| compound | symmetry | theory | result |
|---|---|---|---|
| orthorhombic TeF₆ | - | r2SCAN+rVV10 | mean Bader basin volume (Te) 7.5 Å³; mean Bader basin volume (F) 14.8 Å³ |
| AlGa₂Ti₄Ge₅ | I4̄m2 | r2SCAN meta-GGA | mean Bader basin volume (Ti) 10.9 Å³; mean Bader basin volume (Ga) 17.4 Å³; mean Bader basin volume (Al) 10.9 Å³; mean Bader basin volume (Ge) 20.3 Å³ |
| Cu₂Ir₂Ni₇ | P1̄ | r2SCAN meta-GGA | mean Bader basin volume (Ni) 10.6 Å³; mean Bader basin volume (Ir) 16.0 Å³; mean Bader basin volume (Cu) 10.3 Å³ |
| ZnCu₂ | I4₁/amd | r2SCAN meta-GGA | mean Bader basin volume (Cu) 12.2 Å³; mean Bader basin volume (Zn) 12.0 Å³ |
| RbLi₆B₂O₆F | Pnma | r2SCAN meta-GGA | mean Bader basin volume (Rb) 26.7 Å³; mean Bader basin volume (Li) 2.9 Å³; mean Bader basin volume (B) 1.7 Å³; mean Bader basin volume (O) 17.1 Å³; mean Bader basin volume (F) 19.0 Å³ |
| ReCsF₈ | P4/nmm | r2SCAN meta-GGA | mean Bader basin volume (Cs) 34.7 Å³; mean Bader basin volume (Re) 7.5 Å³; mean Bader basin volume (F) 14.4 Å³ |
| Hf2Ti3Sn | Fmmm | r2SCAN meta-GGA | mean Bader basin volume (Hf) 19.9 Å³; mean Bader basin volume (Ti) 16.4 Å³; mean Bader basin volume (Sn) 28.4 Å³ |
| C₇H₇N₃O₂S | P1̄ | r2SCAN+rVV10 | mean Bader basin volume (C) 9.7 Å³; mean Bader basin volume (H) 4.5 Å³; mean Bader basin volume (O) 16.4 Å³; mean Bader basin volume (N) 12.3 Å³; mean Bader basin volume (S) 31.0 Å³ |
| MgB | Fmmm | r2SCAN meta-GGA | mean Bader basin volume (Mg) 11.6 Å³; mean Bader basin volume (B) 13.8 Å³ |
| Rh₃Sr₂Si | R3̄m | r2SCAN meta-GGA | mean Bader basin volume (Sr) 16.3 Å³; mean Bader basin volume (Rh) 20.7 Å³; mean Bader basin volume (Si) 16.4 Å³ |
| Au₂Ag₃Y₄ | P3̄m1 | r2SCAN meta-GGA | mean Bader basin volume (Y) 16.6 Å³; mean Bader basin volume (Ag) 25.5 Å³; mean Bader basin volume (Au) 31.2 Å³ |
| Sn₄CuRhCa₂ | Amm2 | r2SCAN meta-GGA | mean Bader basin volume (Ca) 14.5 Å³; mean Bader basin volume (Rh) 23.2 Å³; mean Bader basin volume (Cu) 17.9 Å³; mean Bader basin volume (Sn) 27.7 Å³ |
| RuOF | P41212 | r2SCAN meta-GGA | mean Bader basin volume (Ru) 12.4 Å³; mean Bader basin volume (O) 10.9 Å³; mean Bader basin volume (F) 10.7 Å³ |
| C17H17I2N2P | P-1 | r2SCAN+rVV10 | mean Bader basin volume (C) 11.1 Å³; mean Bader basin volume (H) 6.7 Å³; mean Bader basin volume (P) 16.5 Å³; mean Bader basin volume (N) 11.1 Å³; mean Bader basin volume (I) 47.6 Å³ |
| TiRhPt3 | C2/m | r2SCAN meta-GGA | mean Bader basin volume (Ti) 8.9 Å³; mean Bader basin volume (Rh) 14.3 Å³; mean Bader basin volume (Pt) 17.1 Å³ |
| C10H8N2O8Se2V2 | P-1 | r2SCAN+rVV10 | mean Bader basin volume (N) 13.1 Å³; mean Bader basin volume (H) 5.9 Å³; mean Bader basin volume (V) 8.2 Å³; mean Bader basin volume (C) 10.3 Å³; mean Bader basin volume (O) 15.8 Å³; mean Bader basin volume (Se) 15.7 Å³ |
| Ga₃CuNi₅ | P6₃/mcm | r2SCAN meta-GGA | mean Bader basin volume (Ni) 11.7 Å³; mean Bader basin volume (Cu) 11.2 Å³; mean Bader basin volume (Ga) 11.7 Å³ |
| La₄BaSi₃O₁₃ | P6₃ | r2SCAN meta-GGA | mean Bader basin volume (Ba) 21.9 Å³; mean Bader basin volume (La) 18.6 Å³; mean Bader basin volume (Si) 2.8 Å³; mean Bader basin volume (O) 15.3 Å³ |
| ZnScSb₂ | Cm | r2SCAN meta-GGA | mean Bader basin volume (Sc) 12.0 Å³; mean Bader basin volume (Zn) 16.8 Å³; mean Bader basin volume (Sb) 30.7 Å³ |
| ordered Sr₄As₂.₅P₀.₅ | I4̄ | r2SCAN+rVV10 | mean Bader basin volume (Sr) 20.3 Å³; mean Bader basin volume (As) 42.1 Å³; mean Bader basin volume (P) 40.1 Å³ |
| Zn₂Co₃Y | P6/mmm | r2SCAN meta-GGA | mean Bader basin volume (Y) 14.9 Å³; mean Bader basin volume (Co) 15.1 Å³; mean Bader basin volume (Zn) 13.9 Å³ |
| CrAlMg₁₄O₁₆ | Pmmm | r2SCAN+U | mean Bader basin volume (Mg) 4.5 Å³; mean Bader basin volume (Al) 3.4 Å³; mean Bader basin volume (Cr) 11.5 Å³; mean Bader basin volume (O) 14.0 Å³ |
| AgPdCa | Imma | r2SCAN meta-GGA | mean Bader basin volume (Ca) 14.5 Å³; mean Bader basin volume (Pd) 23.8 Å³; mean Bader basin volume (Ag) 22.1 Å³ |
| ScFeSi2 | Pbam | r2SCAN meta-GGA | mean Bader basin volume (Sc) 10.3 Å³; mean Bader basin volume (Fe) 12.6 Å³; mean Bader basin volume (Si) 16.9 Å³ |
| Ag₅LaRa₂S₆ | C2/m | r2SCAN+rVV10 | mean Bader basin volume (Ag) 19.8 Å³; mean Bader basin volume (Ra) 29.6 Å³; mean Bader basin volume (La) 20.8 Å³; mean Bader basin volume (S) 26.5 Å³ |
| ordered Sn₂SbTe₀.₅Se₀.₅ | Fmm2 | r2SCAN+rVV10 | mean Bader basin volume (Sn) 25.3 Å³; mean Bader basin volume (Sb) 32.5 Å³; mean Bader basin volume (Te) 34.8 Å³; mean Bader basin volume (Se) 30.2 Å³ |
| Pd₅RhFe₄ | C2/m | r2SCAN meta-GGA | mean Bader basin volume (Fe) 10.9 Å³; mean Bader basin volume (Rh) 16.1 Å³; mean Bader basin volume (Pd) 15.9 Å³ |
| Zr₂ZnSe₄ | Fd3̄m | r2SCAN meta-GGA | mean Bader basin volume (Zn) 14.9 Å³; mean Bader basin volume (Zr) 14.5 Å³; mean Bader basin volume (Se) 30.5 Å³ |
| ordered Zr₀.₆Ti₀.₄ | C2/c | r2SCAN meta-GGA | mean Bader basin volume (Zr) 22.3 Å³; mean Bader basin volume (Ti) 19.1 Å³ |
| Ca2Os2I | P63/mmc | r2SCAN+rVV10 | mean Bader basin volume (Ca) 14.6 Å³; mean Bader basin volume (Os) 28.2 Å³; mean Bader basin volume (I) 46.1 Å³ |
| SnIn₄Mg | P6̄m2 | r2SCAN meta-GGA | mean Bader basin volume (Mg) 10.7 Å³; mean Bader basin volume (In) 28.7 Å³; mean Bader basin volume (Sn) 27.6 Å³ |
| TbPdSb | P63/mmc | r2SCAN meta-GGA | mean Bader basin volume (Tb) 17.7 Å³; mean Bader basin volume (Pd) 22.7 Å³; mean Bader basin volume (Sb) 28.2 Å³ |